Computed values

HSE06 predicts that the N_O-H_i complex in baddeleyite-type HfO2 (on the O site with 3 Hf neighbours at a mean 2.08 Å, net spin 1 μB at charge +3 and 0 μB at charge +2, in a metastable form at charge +3) (remark: it has rearranged away from the named sites; one charge is never the lowest (negative U); the pair isn't bound at some charges; the host also self-traps holes; such barriers missed their lab check, and real ones can be far lower) has a classical capture barrier from the configuration-coordinate curves (hole capture at charge +2) of 0.11 eV.